formula & space group & case & theory & remark & result \\
\hline
SnSi$_2$C$_3$ & P3m1, trigonal & -2% biaxial strain in the (0001) plane & GGA-PBE & without LO-TO splitting & highest-frequency Γ mode without LO–TO splitting 887 cm-1 \\
GeSnO$_2$ & P4mm, tetragonal & - & LDA & - & theoretical lowest direct band-gap energy E$_{dir}$ 2.067 eV \\